{"formula": "clean p(2×2)-reconstructed Si0.5Ge0.5(100) surface with asymmetric dimers", "case": "surface Si atom (bonded to Si and 2 Ge, and to I of the adsorbate; 0.7 Å below the adsorbate-free surface's top heavy atom) beside intact adsorbed SiH2I2, coverage 0.82 per nm²", "xc": "r2SCAN+rVV10", "remark": "one random arrangement of the alloy; at best metastable, as a reacted form is lower", "length of the Si–Si bond [Å]": 2.34, "shortest Si-Ge bond distance [Å]": 2.39, "maximum bond distance r_max(Si–Ge) [Å]": 2.51, "Si–I(ads) bond length [Å]": 2.84}